PdNiGe in P4/nmm, #129 by DFT (PBE) -> energy of formation -0.45 eV/atom
ordered SnS₁.₂₅Se₀.₇₅ in Pm, #6 by PBE+D3(BJ) -> energy of formation -0.48 eV/atom
ThRh₂ in P6₃/mmc, #194 by DFT (PBEsol) -> energy of formation -0.77 eV/atom
AgTlTe in Pnma by MACE-MPA-0 (machine-learned potential) -> energy of formation -0.24 eV/atom; vs experiment: formation enthalpy -62.8 kJ/mol, or -0.217 eV/atom (298 K, EMF)
Sb₂SeTe₂ in R3m, #160, sheet, 1 layer by PET-OMat-S+D3(BJ) (machine-learned potential) -> energy of formation -0.09 eV/atom
SnGeBi4Te8 in Cm, sheet, 1 layer by PET-OMAD-S+D3(BJ) (machine-learned potential) -> energy of formation -0.10 eV/atom
TiVO₄ in Pmc2₁, #26 by LAK (remark: doubtful: it includes the strain energy of another functional's geometry) -> energy of formation -2.98 eV/atom
Sb₂Se₂Te in R3m, #160 by r2SCAN+D3(BJ) (remark: doubtful: it includes the strain energy of another functional's geometry) -> energy of formation -0.23 eV/atom
Sc2TaNbO8 in Immm by DFT (r2SCAN) -> energy of formation -3.41 eV/atom
HfSeTe in P3m1, #156, sheet, 1 layer by PET-OMat-S (machine-learned potential) (remark: doubtful: it includes the strain energy of another functional's geometry) -> energy of formation -1.08 eV/atom
stishovite (SiO2) in P42/mnm by DFT (r2SCAN) (remark: doubtful: it includes the strain energy of another functional's geometry) -> energy of formation -2.92 eV/atom; vs experiment: formation enthalpy -874.4 kJ/mol (stishovite, 298 K)
Sb4Se3SI4 in Pm by PBE+D3 -> energy of formation -0.54 eV/atom